First-principles data

## C28H32B2N8O2S4U (P-1)
r2SCAN+rVV10 results
O 2p orbital occupancy per atom: 4.2
O 2p-band center vs. VBM (occupied states): -3.68 eV
S 3p orbital occupancy per atom: 4.3
S 3p-band center vs. VBM (occupied states): -2.06 eV

## DyMg3 (Fm-3m)
DFT (r2SCAN) results
average net Bader charge per Dy atom: 0.50 e
average net Bader charge per Mg atom: -0.17 e

## nickel manganite (NiMn2O4) (Imma)
hybrid DFT (HSE06) results
theoretical minimum direct band gap: 1.75 eV

## KPtTeO6 (P312)
DFT (r2SCAN) results
plasma frequency ω_p: 0.29 eV
root mean square (RMS) electron velocity on the Fermi surface: 0.79 ×10⁵ m/s
λ × ρ_0: 500 ×10⁻¹⁶ Ω m²
ω_p,min: 0.11 eV
largest intraband plasma frequency: 0.35 eV
ρλ product along the best axis: 357 ×10⁻¹⁶ Ω m²

## LiV3Cl8 (R-3m)
r2SCAN+U+rVV10 results
bulk resistivity times mean free path along the axis where the product is largest: 442 ×10⁻¹⁶ Ω m²
current spin polarization: 100 %

## Au3Bi2Sb2 (C2/m)
r2SCAN+rVV10 results
bulk resistivity times mean free path along the axis where the product is largest: 23.4 ×10⁻¹⁶ Ω m²

## Mg8IrAg2 (C2/m), Mössbauer hyperfine parameters of 193Ir
DFT (r2SCAN) results
isomer shift at Ir nuclei with respect to a metallic Ir absorber: 0.54 mm/s

## BaPd2Ga2Al (Cmcm)
DFT (r2SCAN) results
g(E_F): 0.42 per eV per atom

## rubidium auride oxide (Rb3AuO) (P6_3/mmc)
r2SCAN+rVV10 results
average Bader volume per Rb atom: 28.9 Å^3
average Bader volume per Au atom: 52.5 Å^3
average Bader volume per O atom: 18.4 Å^3

## C15H16O2S2 (P-1)
r2SCAN+rVV10 results
CBM effective mass: 5.20 m_e

## ytterbium (Yb) (P6_3/mmc)
DFT (r2SCAN) results
bulk resistivity times mean free path along the axis where the product is largest: 27.7 ×10⁻¹⁶ Ω m²

## MnPd6Ga2 (C2/m)
DFT (r2SCAN) results
plasma frequency ω_p: 4.23 eV
root mean square (RMS) electron velocity on the Fermi surface: 4.76 ×10⁵ m/s
λ × ρ_0: 14.6 ×10⁻¹⁶ Ω m²
ω_p,min: 4.02 eV
largest intraband plasma frequency: 4.33 eV
ρλ product along the best axis: 13.1 ×10⁻¹⁶ Ω m²

## FrTlS (Pnma)
r2SCAN+rVV10 results
principal EFG component V_zz at the Fr site: 18.3 ×10²¹ V/m²
EFG asymmetry (Fr): 0.93
principal EFG component V_zz at the Tl site: -12.6 ×10²¹ V/m²
EFG asymmetry (Tl): 0.26
principal EFG component V_zz at the S site: -2.55 ×10²¹ V/m²
EFG asymmetry (S): 0.03

## KNa2UF6 (R3)
r2SCAN+U results
absolute value of the spin moment μ_S at the U site (SOC included): 2.35 Bohr magnetons
spin contribution to the total magnetic moment with SOC: 2.90 μB per formula unit

## RbBa2IrO4 (I4/mmm)
r2SCAN shifted to the HSE06 gap results
n(0): 2.07
high-frequency dielectric constant ε_∞: 4.27
refractive index at 589 nm: 2.17
birefringence Δn at long wavelengths: 0.165
birefringence at a wavelength of 589 nm: 0.202
direct-transition absorption onset at α = 1 × 10⁴ cm⁻¹: 2.27 eV

## molybdenum(VI) oxide (MoO3) (Pc)
r2SCAN+rVV10 results
splitting of the top two valence bands: 0.03 eV

## InGa2Bi2 (P4/mbm)
r2SCAN+rVV10 results
remark: metallic, and in good metals electrons carry most of the heat
B/G ratio: 3.48
longitudinal elastic wave velocity (v_l): 2.71 km s⁻¹
S-wave velocity V_S: 1.23 km s⁻¹
Debye-averaged speed of sound: 1.39 km s⁻¹
characteristic Debye temperature Θ: 141 K
amorphous limit of the lattice thermal conductivity: 0.33 W/(m·K)

## NiCr2Te4 (Fd-3m)
DFT (r2SCAN) results
Te 5p orbital occupancy per atom: 4.4
tellurium 5p band centre (filled states only, Fermi level at zero): -2.90 eV

## Mg2In8Sn (P4/mmm)
DFT (r2SCAN) results
average net Bader charge per Mg atom: 1.44 e
average net Bader charge per In atom: -0.34 e
average net Bader charge per Sn atom: -0.14 e

## ScFe4Ru (F-43m)
DFT (r2SCAN) results
J_s: 1.60 T
spin polarization at E_F: 54 %

## BaCoPaO5 (C2/c)
hybrid DFT (HSE06) results
theoretical band gap: 3.00 eV

## ordered CuIn0.5Ga0.5TeSe (C2)
r2SCAN+rVV10 results
a-axis hole mass m_h,a: 0.35 m_e
m_h* along b: 0.67 m_e
hole effective mass perpendicular to the ab plane: 1.1 m_e

## Na2PbUSe4 (P2/m)
hybrid DFT (HSE06) results
theoretical minimum direct band gap: 2.00 eV

## BiAlBr6 (P-1)
r2SCAN shifted to the HSE06 gap with spin–orbit coupling results
n(0): 2.08
high-frequency dielectric constant ε_∞: 4.33
refractive index at 589 nm: 2.21
birefringence Δn at long wavelengths: 0.047
birefringence at a wavelength of 589 nm: 0.067
constringence: 9.2